Calculated properties

* trigonal ordered Mg₀.₅Zn₀.₅S₀.₅Se₀.₅ (112̄0) surface (P3m1, No. 156), 10.1 Å film: DFT-PBE valence band maximum below the vacuum level 6.05 eV